Calculated properties

compound & space group & system & theory & remark & result \\
\hline
bare C54-phase TiSi$_2$(001) & - & Al atom (bonded to 3 C, and to Si and Ti of the surface) of intact adsorbed AlEt3, 0.64 nm⁻² coverage & r2SCAN ΔSCF on r2SCAN+rVV10 geometries & not checked against measurements; the thin slab distorts; the surface is metastable, as it has a lower form & core-level Al 2p3/2 binding-energy shift (relative to Al bonded to 3 C in gaseous AlEt3, after adding the adsorbate-free surface's work function) -2.75 eV; initial-state part of the Al 2p3/2 shift (relative to Al bonded to 3 C in gaseous AlEt3, after adding the adsorbate-free surface's work function) -0.08 eV; final-state (screening) part of the Al 2p3/2 shift (relative to Al bonded to 3 C in gaseous AlEt3, after adding the adsorbate-free surface's work function) -2.67 eV \\
unsupported (101) nanosheet comprising 8 cationic layers of m-ZrO$_2$ (P21/c) & - & adsorbate-free & one-shot HSE06 on r2SCAN+rVV10 orbitals and geometries & not checked against measurements & specific surface energy (mean of both faces) 1.6 J/m2; excess energy over the monoclinic bulk crystal (space group P21/c) 509.8 meV per cation \\
aqueous reaction of water with the Sc$_2$O$_3$ model cluster ScF$_2$(H$_2$O)-OSc(OH)$_2$(H$_2$O) that breaks the Sc–O bond & - & microsolvated by 3 additional waters, hydrolysis in pure water & ωB97M-V/SMD//B3LYP-D4 & this method missed its lab check; the change with temperature is unreliable; the metal has fewer neighbors than in many solids, so may react far more easily than its film; the metal may hold too few waters; ωB97M-V's barriers on metals are below measured ones; forms with a further bridge, which can be much lower, were left out & Gibbs free energy barrier at 80 °C (largest rise from the reactants or any preceding minimum) 58.0 kJ/mol; lg(k/s⁻¹) per bond from Eyring theory in pure H2O at 80 °C 4.3; Gibbs free energy barrier at 160 °C (largest rise from the reactants or any preceding minimum) 60.2 kJ/mol; lg(k/s⁻¹) per bond from Eyring theory in pure H2O at 160 °C 5.7 \\
the gas-phase silylation Al(CH3)2Cl + SiHCl3 → Al(SiCl3)(CH3)Cl + CH4 & - & - & r2SCAN-D4//ωB97X-D3(BJ) & not checked against measurements & enthalpy of reaction at 298 K -4.8 kJ/mol \\
gas-phase dissociative electron attachment e⁻ + GaMe(OMe) → GaMe + OCH3⁻ & - & - & r2SCAN-D4//ωB97X-D3(BJ) & not checked against measurements & reaction threshold energy from thermochemistry at 0 K 0.97 eV \\
amorphous Al$_2$O$_3$ film on amorphous InGaZnO$_4$ & - & added N atom (bonded to 3 Al at 1.82 to 2.00 Å and 1 In at 2.16 Å; 2.6 Å into the amorphous Al2O3 from the interface) at an O vacancy with added N (charge -1; 2.6 Å into the amorphous Al2O3 from the interface) in a stack & HSE06 hybrid DFT & one small model of the interface; includes a wider rearrangement of the stack & IAO atomic charge of nitrogen in the electronic ground state -1.10 e \\
a-InGaZnO (In:Ga:Zn = 5:1:6) & - & O atom (bonded to 1 Ga and 3 Zn; 3.61 Å from the defect) at interstitial H (charge -1; as a hydroxyl; nearest metals Zn at 2.3 Å, Zn at 2.4 Å, Zn at 2.8 Å, Zn at 2.8 Å and In at 2.8 Å) & LAK on r2SCAN geometries & such values missed their lab check; a learned potential made the glass; it may ionize in a larger cell; metals trap two of the electrons, and in HSE06 such forms are almost never as stable as charge +1; includes a lasting rearrangement of the glass & ¹⁷O quadrupole coupling C_Q (eQV_zz/h) -3.28 MHz \\
OH-terminated α-cristobalite SiO$_2$(101) with 4.9 single Si-OH groups per nm² & - & band of the bend of OH bonded to Hf and Si (mixed with the Si-O stretch of OH bonded to Si; motion of the slab's own bonds; one mode per cell) at the reacting site after the step O-H* + Hf(OMe)4 → O-Hf(OMe)3* + MeOH, lateral cell size 1.6 nm² & rev-vdW-DF2 & such values missed their lab check in r2SCAN+rVV10; the product may have lower forms & harmonic wavenumber 941 1/cm \\
silicon–bromine bond scission in SiH$_3$-Br on reaction with HF$_2$⁻ under aqueous conditions & - & microsolvated by 3 extra waters, 1 mol/L etchant, associative route & ωB97M-V/SMD//B3LYP-D4 & this method missed its lab check; rough, as its top isn't a saddle & ΔG‡ component at 25 °C from the electronic energy in vacuum -37.7 kJ/mol; implicit-solvent correction to the activation free energy at 25 °C 23.7 kJ/mol; ZPE contribution to ΔG‡ at 25 °C 2.5 kJ/mol; thermal contribution to the activation enthalpy (excluding zero-point energy) at 25 °C 5.4 kJ/mol; −TΔS contribution to ΔG‡ at 25 °C 34.7 kJ/mol \\
bare W(110) & - & reaction SiH(NMe2)3 → SiH(NMe2)2* + NMe2* (SiH(NMe2)3 = tris(dimethylamino)silane) at a full inhibitor layer of (dimethylamino)trimethylsilane (bound by SiMe3(NMe2) → SiC5H14N* + ½ H2; 2.0 per nm²), 1.48 nm² cell, gas at 10 Pa & transition-state theory on rev-vdW-DF2//r2SCAN+rVV10 & not checked against measurements; an unconfirmed saddle; other bonds change too; the inhibitors move aside, over an unknown barrier; the product can fall back, so it assumes a further step that takes 1 s; with estimated vibrations & log10 of the net rate per site in s⁻¹ at 150 °C, ignoring competing reactions -27.4; log10 of the net rate per site in s⁻¹ at 250 °C, ignoring competing reactions -25.4; log10 of the net rate per site in s⁻¹ at 350 °C, ignoring competing reactions -24.1 \\
Mo & Im$\bar{3}$m & impurity-diffusion jump of one iron atom into a neighboring molybdenum vacancy, d = 2.73 Å, Δ(x, y, z) = (0.5, 0.5, 0.5) in fractional coordinates & r2SCAN + a wind-force scattering model & this method missed its lab check; the calculated sign isn't robust; its sign is often wrong in transition metals & wind effective charge–resistivity product K for current along the hop direction (negative if the atom is pushed with the electrons) -30 uOhm cm \\
ZrO$_2$, tetragonal, S.G. P42/nmc, cation sites 12.5% Y and 12.5% Nb & - & zero pressure, one Zr$_{24}$Y$_4$Nb$_4$O$_{64}$ SQS & HSE06 hybrid DFT & not checked against measurements & shortest pseudocubic lattice parameter 5.103 Å; intermediate pseudocubic lattice parameter 5.119 Å; longest pseudocubic lattice constant 5.200 Å \\
an O vacancy near the interface of amorphous HfO2 on amorphous In2O3 & - & 0.7 Å into the amorphous HfO2 from interface 2, at a site bonded to 2 Hf + 2 In, Fermi level at the VBM of amorphous In2O3, against O2 molecules & HISS & one site in one model; not checked against measurements & formation energy (q = 0) 5.55 eV \\
Pca2_1 HfO$_2$ (001) slab in vacuum (8 cation layers) & - & polar along c, each face carrying 2 H$_2$O per 26 Å² cell, with 1 H⁺ fewer on the positive face and 1 more on the negative face & r2SCAN+rVV10 & not checked against measurements & mean bond length in cation plane 7 from the P+ surface 2.131 Å; mean bond length in cation plane 8 from the P+ surface 2.128 Å \\
gas-phase dissociative ionization e⁻ + Si(vinyl)F2 → Si(vinyl)F⁺ + F + 2 e⁻ & - & - & B2GP-PLYP-D3(BJ)//ωB97X-D3(BJ) & not checked against measurements & reaction threshold energy from thermochemistry at 0 K 13.68 eV \\
reaction Ta(N(CH3)2)5(g) + 3/2 [Al(N(CH3)2)3]2(g) → Al3Ta(s) + 9/2 HN(CH3)2(g) + 19/2 CH3NCH2(g) + 5/2 H2(g) & - & - & r2SCAN+rVV10//rev-vdW-DF2 & this method missed its lab check, putting depositions too far uphill & reaction energy (electronic) 17.56 eV; ΔG$_{rxn}$ (200 °C, each gas at 1 bar) 5.31 eV; ΔG$_{rxn}$ (300 °C, each gas at 1 bar) 3.06 eV; ΔG$_{rxn}$ (400 °C, each gas at 1 bar) 0.81 eV \\
gaseous SeF5 & - & name: selenium pentafluoride & r2SCAN-D4//ωB97X-D3(BJ) & this method's mean absolute error is over its lab check's limit & EA_ad 4.99 eV \\
gas-phase reaction Mg(tBu)2 → Mg(tBu) + tBu & - & - & PBE0-D3(BJ) & - & Mg-C bond distance to the departing ligand in the reactant complex 2.130 Å; total Wiberg-Mayer bond index to the leaving ligand 0.45; inverse compliance constant of the breaking bond 134 N/m; Bader fragment charge of the leaving ligand before dissociation -0.75 e; unrelaxed electronic dissociation energy 218 kJ/mol \\
the asymmetric 61.9° grain boundary (1 -5 5)/(-7 -1 1) (Σ17) in L12 Zr3Al & - & - & r2SCAN meta-GGA & may depend on the cell's size & excess volume divided by interface area, δV 0.17 Å; shortest aluminum-aluminum distance 3.82 Å; shortest Al-Zr contact 2.76 Å; shortest zirconium-zirconium distance 2.85 Å \\
gas-phase ion-pair formation e⁻ + GaH(OtBu) → GaH⁻ + OtBu⁺ (rearranged) + e⁻ & - & - & r2SCAN-D4//ωB97X-D3(BJ) & not checked against measurements & reaction threshold energy from thermochemistry at 0 K 8.15 eV \\
third transition state in the aqueous cleavage of the In-O bond of In(OH)2(H2O)-OSn(OH)3 (a cluster model of an oxide of In, Ga, Zn or Sn, such as IGZO or ITO) by H2O2 (keeping its O-O bond) & - & 3 further explicit waters, etchant at 1 mol/L, a path on which the metal first binds the new group; at this point: In-O breaks & ωB97M-V/SMD//B3LYP-D4 & - & In(central)–O(leaving) Wiberg index 0.09; IAO charge on the central In atom 1.59 e; IAO charge on the leaving O -0.89 e \\
adsorbed HCHO on Co/Si-terminated CoSi(100) & - & - & optB88-vdW//rev-vdW-DF2 & the same calculation in rev-vdW-DF2 missed its lab check & surface binding energy of the adsorbate, E$_b$ (negative if bound) -1.45 eV; formation energy referenced to gas-phase CH$_4$, H$_2$O and H$_2$ 0.82 eV \\
Co(CH$_2$CCH$_2$)(CO)$_3$* → Co(CO)$_3$* + CH$_2$CCH$_2$* on Co(0001) & - & - & harmonic transition-state theory on r2SCAN+rVV10//rev-vdW-DF2 & the same calculation in rev-vdW-DF2 missed its lab check on barriers; its magnetic state may differ from rev-vdW-DF2's & base-10 logarithm of the forward reaction rate constant in s⁻¹ at 200 °C 8.0; base-10 logarithm of the forward reaction rate constant in s⁻¹ at 300 °C 8.9; base-10 logarithm of the forward reaction rate constant in s⁻¹ at 400 °C 9.6 \\
Hf–O bond-breaking reaction between HF$_2$⁻ and HfF$_3$-OSi(OH)$_3$ (hafnium silicate in the cluster approximation) under aqueous conditions & - & pathway with the entering group first bound to the metal, at 1 M etchant with 3 more explicit waters & LC-ωPBE-D3(BJ)/SMD//B3LYP-D4 & this method missed its lab check; the change with temperature is unreliable; the metal has fewer neighbors than in many solids, so may react far more easily than its film; the metal may hold too few waters; ωB97M-V's barriers on metals are below measured ones; forms with a further bridge, which can be much lower, were left out & common logarithm of the transition-state theory (TST) rate per bond per second in 1 molar etchant at 80 °C 6.3 \\